Task: estimate the r2SCAN on HSE06 geometries result for a missing C atom adjacent to the H interstitial in 4H-silicon carbide (4H polytype, charge 0, spin 1/2, on the quasi-cubic site of C, about Cs symmetry, nucleus: C with 4 Si at 1.88 to 1.90 Å, 1.9 Å from the atom with the most spin) (remark: in a test radical the isotropic part was over 25% off the all-electron value).
Answer: isotropic ¹³C hyperfine coupling a 35.0 MHz and axial ¹³C hyperfine coupling b (A∥ = a + 2b) 4.32 MHz